DFT results

| formula | symmetry | theory | resistivity–mean free path product along the worst axis [×10⁻¹⁶ Ω m²] |
|---|---|---|---|
| Pd3PtB | Immm | r2SCAN meta-GGA | 15.4 |